compound; space group; system; method; remark; result
ZnSr₂SbO₆; #87; -; r2SCAN; -; "unscreened plasma energy of the conduction electrons 2.16 eV; lowest plasmon energy ħω_pl 1.70 eV; width Δ(ħω) of the transparency band above the plasmon 0.00 eV; total solar absorptance of an opaque surface 74 %; daylight transmission at 10 nm thickness 95 %; spectral width of the indefinite-permittivity range 0.00 eV"
ZnCoMgLa₂; #123; -; r2SCAN; -; calculated electronic band gap 0.00 eV
SrBaOSe; #29; -; r2SCAN+rVV10 shifted to the HSE06 gap; -; "refractive index at 589 nm for light polarized along a 2.08; nb(589 nm) 2.10; refractive index for 589 nm light polarised parallel to the c-axis 2.09"
CrAlIn₂O₆; #146; -; r2SCAN+U; -; "E_above_hull 53 meV/atom; theoretical density 6.34 g/cm³"
ZnYPO; #166; -; r2SCAN; -; "in-plane (ab) electron effective mass 0.75 mₑ; effective electron mass in the c direction 1.3 mₑ"
AuYCaSi₃; #69; -; r2SCAN; -; "small-sphere absorption in water over the 400–700 nm range 13 μm²/μm³; small-sphere absorption in water over the 700–1350 nm range 6.0 μm²/μm³"
Sn₂Mn₆ScGe₄; #191; 119Sn Mössbauer spectrum; r2SCAN; -; "isomer shift (IS) at the Sn site relative to CaSnO₃ or SnO₂ 1.75 mm/s; Sn Mössbauer ΔEQ 0.46 mm/s; Vzz at the Sn nucleus -5.51 ×10²¹ V/m²; Sn quadrupolar asymmetry parameter ηQ 0.00"
NpAsTe; #11; -; r2SCAN+rVV10; -; highest spin moment in any atom-centred sphere 3.68 μB
Rh₄ZrSr₂Sb₃; #115; -; r2SCAN; -; "Vzz at the Sr nucleus 1.76 ×10²¹ V/m²; Sr quadrupolar asymmetry parameter ηQ 0.57; Sr quadrupolar coupling constant CQ (absolute value) 13.0 MHz; highest nuclear quadrupole resonance frequency of strontium 2.11 MHz; Vzz at the Zr nucleus 6.99 ×10²¹ V/m²; Zr quadrupolar asymmetry parameter ηQ 0.00"
Ta₂Fe₃Se₈; #55; -; r2SCAN; -; "Vzz at the Ta nucleus -12.3 ×10²¹ V/m²; Ta quadrupolar asymmetry parameter ηQ 0.52; Ta quadrupolar coupling constant CQ (absolute value) 944 MHz; highest nuclear quadrupole resonance frequency of tantalum 196 MHz"
Zn₃RhSc₄; #123; -; r2SCAN; -; "PDOS(EF) of scandium 3d orbitals per eV per atom of Sc 0.92; PDOS(EF) of rhodium 4d orbitals per eV per atom of Rh 0.49; PDOS(EF) of zinc 3d orbitals per eV per atom of Zn 0.019"
Ba₃AsP₂; #189; -; r2SCAN+rVV10 shifted to the HSE06 gap; -; "real part of the refractive index at 589 nm with the electric field perpendicular to c 2.82; refractive index for 589 nm light polarised parallel to the c-axis 3.13"
BaAgScF6; P-31c; -; r2SCAN shifted to the HSE06 gap; -; "real part of the refractive index at 589 nm with the electric field perpendicular to c 1.50; refractive index for 589 nm light polarised parallel to the c-axis 1.49"
Al₃Ga₂Zn₄; #156; -; r2SCAN; -; electronic density of states at the Fermi level N(EF) 0.36 per eV per atom
HfPt2Al3; Pmc21; -; r2SCAN; -; "average net Bader charge per Hf atom 1.79 e; average net Bader charge per Pt atom -3.62 e; average net Bader charge per Al atom 1.82 e"
SrGeO3; P21/c; -; r2SCAN; -; "Ge–O nearest-neighbor distance 1.71 angstrom; Sr–O nearest-neighbor distance 2.44 angstrom"
Hf₄C₂SbTe; #187; -; r2SCAN; -; "Vzz at the Te nucleus 15.2 ×10²¹ V/m²; Te quadrupolar asymmetry parameter ηQ 0.00"
Rh₃RuLa₂Ge₄; #115; -; r2SCAN; -; "average net Bader charge per La atom 1.58 e; average net Bader charge per Ru atom -0.55 e; average net Bader charge per Rh atom -0.66 e; average net Bader charge per Ge atom -0.16 e"
Y3Si5; Fdd2; -; r2SCAN; -; "average volume of yttrium atoms by Bader partitioning 15.7 Å3; average volume of silicon atoms by Bader partitioning 22.9 Å3"
α-ZrF₄; -; -; r2SCAN; -; "Vzz at the Zr nucleus -4.23 ×10²¹ V/m²; Zr quadrupolar asymmetry parameter ηQ 0.80; Zr quadrupolar coupling constant CQ (absolute value) 18.0 MHz; highest nuclear quadrupole resonance frequency of zirconium 4.92 MHz"
Ag7Al3; Pmm2; -; r2SCAN; -; formation energy -0.01 eV/atom
Cs₂LiCmCl₆; #225; -; r2SCAN+rVV10; -; "VB effective density of states at 300 K 6.1e+20 cm⁻³; splitting between the top valence band and the next same-spin band 0.00 eV; energy offset to the valence-band maximum of the other spin channel 0.45 eV"
Fe₇Hf₄Si₆; #229; -; r2SCAN; -; compression modulus 169 GPa
Ga₃NiSr₂; #25; -; r2SCAN; -; "R(450 nm) 41 %; R(550 nm) 61 %; R(633 nm) 64 %; R(650 nm) 64 %"
CaCo₂P₄O₁₄; #1; -; HSE06; -; "magnitude of the largest Co magnetic moment within atomic spheres 3.15 μB; magnitude of the largest O magnetic moment within atomic spheres 0.13 μB"
RhV₁₁; #71; -; r2SCAN; -; "R(450 nm) 54 %; R(550 nm) 57 %; R(633 nm) 60 %; R(650 nm) 60 %"
Al₃La; #194; -; r2SCAN; -; "spectral width of the indefinite-permittivity range 0.00 eV; average interband ε₂ between 800 and 2500 nm 64"
RbMnP2O7; P21/c; -; r2SCAN+U; -; "me* (DOS) 3.1 mₑ; conduction band effective density of states Nc at 300 K 1.4e+20 cm⁻³; splitting between the lowest CB and the next like-spin CB 0.66 eV; effective mass (holes) 7.3 mₑ; density of states effective mass of holes 6.6 mₑ; VB effective density of states at 300 K 4.3e+20 cm⁻³"
Y2Rh2Cu; C2/c; -; r2SCAN; -; "small-sphere absorption in water over the 400–700 nm range 14 μm²/μm³; small-sphere absorption in water over the 700–1350 nm range 5.2 μm²/μm³"
Fr₂SiTe₄; #12; -; r2SCAN+rVV10; -; "Si–Te nearest-neighbor distance 2.45 angstrom; Fr–Te nearest-neighbor distance 3.89 angstrom"
Al₂CuCsBr₈; #147; -; r2SCAN+rVV10 shifted to the HSE06 gap; -; "photon energy hν at the 1 per micron onset of direct absorption 5.17 eV; calculated absorption onset energy minus bandgap 1.25 eV; photon energy hν at the 10 per micron onset of direct absorption 5.32 eV; optical absorption coefficient for vertical transitions at a wavelength of 589 nm 0.00 per μm; ideal solar cell efficiency for a 0.5 μm thick absorber with direct absorption only 0.0 %"
Ga₅Ni₂Sr; #71; -; r2SCAN; metallic, and in good metals electrons carry most of the heat; "ratio of bulk to shear moduli (K/G) 1.55; longitudinal wave speed cL 4.71 km s⁻¹; speed of sound (transverse waves) 2.78 km s⁻¹; average sound speed v_avg 3.08 km s⁻¹; T_Debye 355 K; minimum lattice thermal conductivity κ_min 0.86 W/(m K)"